Calculated properties

rev-vdW-DF2 predicts that CCHCHCHC surface species on a TaSi2(10-12) slab with silicon termination (remark: this method missed its lab check) has a ΔE_form (ref. CH4(g) and H2(g)) of 5.36 eV.
rev-vdW-DF2 gives a CNH2 surface species on C54-TiSi2(131) with Si and Ti in the outermost layer (axis lengths a < b < c) (remark: this method missed its lab check) a formation energy referenced to gas-phase CH4, NH3 and H2 of 0.81 eV.